{"compound": "Ga12Hf", "space_group": "Fm-3m", "method": "DFT-PBEsol", "remark": "doubtful: two programs disagree under PBEsol", "average volume per atom [A^3/atom]": 22.0}